amorphous oxide with a metal composition of In:Ga:Zn = 3:2:1, O atom (bonded to 3 In and 1 Ga; 2.65 Å from the defect) at interstitial H (charge -1; as H on metal; nearest metals Ga at 1.6 Å, Ga at 2.9 Å, In at 3.0 Å, Zn at 3.5 Å and Ga at 3.5 Å); HSE06 on r²SCAN geometries (remark: such values missed their lab check; a learned potential made the glass; usually not the lowest form at this charge); quadrupole coupling C_Q of ¹⁷O -1.61 MHz
amorphous In-Ga oxide (In:Ga = 1:1), O atom (bonded to 1 In and 2 Ga; 3.84 Å from the defect) at an O vacancy holding one H (charge -1; as H on metal; the missing O was bonded to 2 In and 1 Ga; nearest metals Ga at 1.9 Å, In at 2.3 Å, In at 2.5 Å, In at 3.6 Å and Ga at 3.7 Å); HSE06 on r²SCAN geometries (remark: such values missed their lab check; a learned potential made the glass; it may ionize in a larger cell; metals trap two of the electrons, and in HSE06 such forms are almost never as stable as charge +1); quadrupole coupling C_Q of ¹⁷O 4.75 MHz
amorphous InGaZnO4 (cooled at 3 K/ps), O atom (bonded to 2 In and 1 Zn at 1.93 to 2.09 Å), defect-free, quenched sample 6; r²SCAN with semicore states (remark: such values missed their lab check; a learned potential made the glass); quadrupole coupling C_Q of ¹⁷O 3.89 MHz
amorphous ternary oxide containing gallium and zinc in a mole ratio of 1 to 1, O atom (bonded to 2 Ga and 1 Zn; 1.60 Å from the defect) at an O vacancy (charge 0; the missing O was bonded to 3 Ga; nearest metals Ga at 1.5 Å, Ga at 1.9 Å, Ga at 2.1 Å, Zn at 3.2 Å and Zn at 3.6 Å); LAK on r²SCAN geometries (remark: such values missed their lab check; a learned potential made the glass; includes a lasting rearrangement of the glass); quadrupole coupling C_Q of ¹⁷O 5.25 MHz
amorphous Ga-Zn oxide (Ga:Zn = 1:5), O atom (bonded to 1 Ga and 3 Zn; 3.79 Å from the defect) at an O vacancy (charge +2; the missing O was bonded to 4 Zn; nearest metals Zn at 1.9 Å, Zn at 2.0 Å, Zn at 2.3 Å, Zn at 2.4 Å and Ga at 2.9 Å); r²SCAN (remark: such values missed their lab check; a learned potential made the glass); quadrupole coupling C_Q of ¹⁷O -2.69 MHz; field-gradient asymmetry η 0.46
amorphous oxide with a metal composition of In:Ga:Zn = 1:1:2, O atom (bonded to 2 In and 2 Zn; 2.46 Å from the defect) at an O vacancy with one H 2.1 Å away (charge -1; as H on metal; the missing O was bonded to 1 Ga and 3 Zn; the metals nearest to the vacant site are Ga at 1.5 Å, Zn at 1.7 Å, Zn at 1.8 Å, Zn at 2.0 Å and Zn at 3.3 Å); LAK on r²SCAN geometries (remark: such values missed their lab check; a learned potential made the glass; it may ionize in a larger cell; metals trap two of the electrons, and in HSE06 such forms are almost never as stable as charge +1); quadrupole coupling C_Q of ¹⁷O 1.81 MHz
amorphous oxide with a metal composition of In:Ga:Zn = 2:3:1, O atom (bonded to 3 Ga; 3.52 Å from the defect) at an O vacancy (charge +2; the missing O was bonded to 2 In and 2 Ga; nearest metals Ga at 2.2 Å, In at 2.4 Å, In at 2.5 Å, Ga at 3.0 Å and Ga at 3.3 Å); HSE06 on r²SCAN geometries (remark: such values missed their lab check; a learned potential made the glass); quadrupole coupling C_Q of ¹⁷O 5.84 MHz
amorphous In-Ga-Zn oxide (In:Ga:Zn = 1:2:1), O atom (bonded to 3 Ga; 3.92 Å from the defect) at an O vacancy holding one H (charge -1; as H on metal; the missing O was bonded to 1 In and 2 Ga; nearest metals Ga at 1.9 Å, Ga at 1.9 Å, Zn at 3.0 Å, Ga at 3.1 Å and Ga at 3.2 Å); r²SCAN (remark: such values missed their lab check; a learned potential made the glass; it may ionize in a larger cell; metals trap two of the electrons, and in HSE06 such forms are almost never as stable as charge +1; includes a lasting rearrangement of the glass); quadrupole coupling C_Q of ¹⁷O 4.89 MHz; field-gradient asymmetry η 0.68
amorphous ternary oxide containing gallium and zinc in a mole ratio of 5 to 1, O atom (bonded to 3 Ga; 3.78 Å from the defect) at an O vacancy (charge 0; the missing O was bonded to 3 Ga; nearest metals Ga at 1.6 Å, Ga at 1.7 Å, Ga at 2.3 Å, Ga at 3.2 Å and Ga at 3.3 Å); HSE06 on r²SCAN geometries (remark: such values missed their lab check; a learned potential made the glass; includes a lasting rearrangement of the glass); quadrupole coupling C_Q of ¹⁷O 6.26 MHz
amorphous In-Ga-Zn oxide (In:Ga:Zn = 1:4:1), O atom (bonded to 3 Ga; 3.06 Å from the defect) at an O vacancy (charge 0; the missing O was bonded to 1 In and 3 Ga; nearest metals Ga at 1.5 Å, Ga at 2.0 Å, Ga at 2.4 Å, In at 2.5 Å and Ga at 3.2 Å); r²SCAN (remark: such values missed their lab check; a learned potential made the glass); quadrupole coupling C_Q of ¹⁷O 6.13 MHz; field-gradient asymmetry η 0.21
amorphous oxide with a metal composition of In:Ga:Zn = 3:1:1, O atom (bonded to 3 In and 1 Ga; 2.68 Å from the defect) at an O vacancy (charge +2; the missing O was bonded to 2 In and 1 Ga; nearest metals Ga at 1.7 Å, In at 2.1 Å, In at 2.3 Å, In at 3.2 Å and Ga at 3.3 Å); r²SCAN (remark: such values missed their lab check; a learned potential made the glass; the sign means little, as η is near 1); quadrupole coupling C_Q of ¹⁷O -3.36 MHz; field-gradient asymmetry η 0.90
amorphous ternary oxide containing gallium and zinc in a mole ratio of 1 to 2, O atom (bonded to 2 Ga and 2 Zn; 3.69 Å from the defect) at interstitial H (charge +1; as a hydroxyl; nearest metals Zn at 2.3 Å, Zn at 2.5 Å, Ga at 2.6 Å, Zn at 2.8 Å and Zn at 2.9 Å); r²SCAN (remark: such values missed their lab check; a learned potential made the glass); quadrupole coupling C_Q of ¹⁷O 1.45 MHz; field-gradient asymmetry η 0.47
amorphous In-Ga-Zn oxide (In:Ga:Zn = 1:3:6), O atom (bonded to 1 Ga and 2 Zn; 3.31 Å from the defect) at interstitial H (charge -1; as a hydroxyl; nearest metals Zn at 2.4 Å, Ga at 2.4 Å, Zn at 2.5 Å, Zn at 2.6 Å and Ga at 2.6 Å); LAK on r²SCAN geometries (remark: such values missed their lab check; a learned potential made the glass; metals trap two of the electrons, and in HSE06 such forms are almost never as stable as charge +1; includes a lasting rearrangement of the glass); quadrupole coupling C_Q of ¹⁷O 3.86 MHz
amorphous ternary oxide containing indium and gallium in a mole ratio of 1 to 5, O atom (bonded to 4 Ga; 2.24 Å from the defect) at an O vacancy (charge +2; the missing O was bonded to 3 Ga; nearest metals Ga at 1.6 Å, Ga at 2.0 Å, Ga at 2.1 Å, In at 2.9 Å and Ga at 3.6 Å); HSE06 on r²SCAN geometries (remark: such values missed their lab check; a learned potential made the glass); quadrupole coupling C_Q of ¹⁷O 4.06 MHz
amorphous oxide with a metal composition of In:Ga:Zn = 2:1:1, O atom (bonded to 1 In, 1 Ga and 1 Zn at 1.86 to 2.15 Å), defect-free, quenched sample 8; r²SCAN with semicore states (remark: such values missed their lab check; a learned potential made the glass; the sign means little, as η is near 1); quadrupole coupling C_Q of ¹⁷O 5.59 MHz
amorphous Ga2O3, O atom (bonded to 3 Ga at 1.83 to 1.98 Å) (the lower in coupling of 2 such), defect-free, quenched sample 8; LAK on r²SCAN geometries (remark: such values missed their lab check; a learned potential made the glass); quadrupole coupling C_Q of ¹⁷O 3.99 MHz
amorphous ternary oxide containing indium and gallium in a mole ratio of 2 to 1, O atom (bonded to 4 In at 2.10 to 2.27 Å), defect-free, quenched sample 8; r²SCAN with semicore states (remark: such values missed their lab check; a learned potential made the glass); quadrupole coupling C_Q of ¹⁷O -1.72 MHz
amorphous ternary oxide containing indium and gallium in a mole ratio of 3 to 1, O atom (neighbours Ga at 1.91 Å (which has 5 O), In at 2.07 Å (5 O), In at 2.17 Å (5 O); 2.17 Å from the defect) at an O vacancy (charge 0; the missing O was bonded to 3 In and 1 Ga; nearest metals In at 1.8 Å, In at 2.0 Å, Ga at 2.1 Å, In at 2.7 Å and Ga at 3.7 Å); HSE06 on r²SCAN geometries (remark: such values missed their lab check; a learned potential made the glass; it may ionize in a larger cell); quadrupole coupling C_Q of ¹⁷O 6.60 MHz; field-gradient asymmetry η 0.27
amorphous In-Ga-Zn oxide (In:Ga:Zn = 2:1:3), O atom (bonded to 4 Zn; 3.28 Å from the defect) at an O vacancy holding one H (charge -1; as H on metal; the missing O was bonded to 2 In and 2 Zn; nearest metals In at 2.2 Å, In at 2.3 Å, Zn at 2.4 Å, Ga at 2.9 Å and Zn at 3.0 Å); LAK on r²SCAN geometries (remark: such values missed their lab check; a learned potential made the glass; it may ionize in a larger cell; metals trap two of the electrons, and in HSE06 such forms are almost never as stable as charge +1); quadrupole coupling C_Q of ¹⁷O -2.54 MHz
amorphous oxide with a metal composition of In:Ga:Zn = 5:1:6, O atom (bonded to 2 In and 2 Ga; 3.59 Å from the defect) at interstitial H (charge -1; as a hydroxyl; nearest metals In at 2.7 Å, Zn at 2.7 Å, Ga at 2.8 Å, Zn at 2.8 Å and Zn at 3.3 Å); r²SCAN (remark: such values missed their lab check; a learned potential made the glass; it may ionize in a larger cell; metals trap two of the electrons, and in HSE06 such forms are almost never as stable as charge +1); quadrupole coupling C_Q of ¹⁷O 3.14 MHz; field-gradient asymmetry η 0.70
amorphous ternary oxide containing gallium and zinc in a mole ratio of 2 to 1, O atom (bonded to 3 Ga; 3.14 Å from the defect) at an O vacancy (charge 0; the missing O was bonded to 2 Ga and 2 Zn; nearest metals Ga at 1.6 Å, Ga at 1.8 Å, Zn at 2.5 Å, Zn at 2.6 Å and Zn at 2.8 Å); r²SCAN (remark: such values missed their lab check; a learned potential made the glass); quadrupole coupling C_Q of ¹⁷O 5.06 MHz; field-gradient asymmetry η 0.28
amorphous ternary oxide containing indium and zinc in a mole ratio of 2 to 1, O atom (bonded to 1 In and 3 Zn; to 2 In and 2 Zn without the defect; 2.72 Å from the defect) at an O vacancy holding two H (charge +2; as one H on metal and a hydroxyl; the missing O was bonded to 1 In and 2 Zn; nearest metals Zn at 1.7 Å, In at 2.1 Å, Zn at 2.5 Å, In at 3.4 Å and In at 3.5 Å); LAK on r²SCAN geometries (remark: such values missed their lab check; a learned potential made the glass); quadrupole coupling C_Q of ¹⁷O -2.00 MHz
amorphous oxide with a metal composition of In:Ga:Zn = 4:1:1, O atom (bonded to 4 In; 3.70 Å from the defect) at an O vacancy (charge 0; the missing O was bonded to 4 In; nearest metals In at 1.9 Å, In at 2.2 Å, In at 2.3 Å, In at 2.7 Å and In at 3.9 Å); HSE06 on r²SCAN geometries (remark: such values missed their lab check; a learned potential made the glass; the sign means little, as η is near 1); quadrupole coupling C_Q of ¹⁷O 1.79 MHz
amorphous ternary oxide containing indium and zinc in a mole ratio of 1 to 1, O atom (bonded to 2 In and 2 Zn at 1.90 to 2.31 Å), defect-free, quenched sample 5; LAK on r²SCAN geometries (remark: such values missed their lab check; a learned potential made the glass); quadrupole coupling C_Q of ¹⁷O 1.41 MHz